Crystal & System & Theory & Remark & Result \\
\hline
interstitial-type O defect near the boundary of non-crystalline Al$_2$O$_3$ on non-crystalline InGaZn$_4$O$_7$ & 6.7 Å into the amorphous InGaZn4O7 from interface 1, bonded to 2 O at charge +2, bonded to 1 Ga + 1 In + 2 Zn at charge -2, Fermi level at the VBM of amorphous InGaZn4O7, against O2 molecules & HISS & one site in one model; not checked against measurements & formation energy (q = +2) -1.95 eV; formation energy (q = +1) -0.65 eV; formation energy (q = 0) 0.54 eV; formation energy (q = -1) 3.11 eV; formation energy (q = -2) 4.65 eV \\
germanium vacancy near the interface of SiO$_2$ with the (001) surface of relaxed Si$_{0.25}$Ge$_{0.75}$ & d = 6.1 Å into Si$_{0.25}$Ge$_{0.75}$, interface 2, 3 Ge + 1 Si neighbours bonded to the site, E$_F$ at VBM of Si$_{0.25}$Ge$_{0.75}$, Ge reference & HISS & one site in one model; a nearby site is lower; a lower state of another sort isn't counted; not checked against measurements & formation energy (q = -2) 5.33 eV \\